Computed values

With DD-r2SCAN, we obtain for a Co-on-Ga substitution in GaP (lowest-energy structure taken separately for each charge) (remark: not checked against measurements) a transition level above valence band (0/-1) of 0.21 eV, a pressure coefficient of the transition level's height above the valence band (0/-1) of 5 meV/GPa and a pressure coefficient of the transition level's depth below the conduction band (0/-1) of -23 meV/GPa. As measured, GaP (zincblende, F-43m) has a defect level above the valence band of 0.41 eV (for Co, acceptor).
With hybrid DFT (HSE06), we obtain for an In vacancy defect in CuAu-type In0.5Ga0.5As (ordered alloy, ground-state structure in each charge state) (remark: it may have changed its form; not checked against measurements) a change in formation energy at +2% biaxial strain in the (001) plane (charge -1, Fermi level at the valence band top) of 343 meV.